DFT results

| Formula | Space group | Functional | E_form [eV per atom] |
|---|---|---|---|
| MnFePtNi9 | P3m1 | PET-OMat-S (machine-learned potential) | -0.09 |